First-principles data

We ran WC on Ga2PdLu (No. 65) (on the lattice of LaPdGa2) and found that its theoretical band gap is 0.0 eV. We ran PBEsol on PtNiGe (Pm) (+2% uniaxial strain along [001]) and found that its density of states within about 0.2 eV of the Fermi level is 0.269 states/eV per atom, its energy relative to the unstrained cell is 1.656 meV/atom and its uniaxial stress, positive in tension is 1.875 GPa.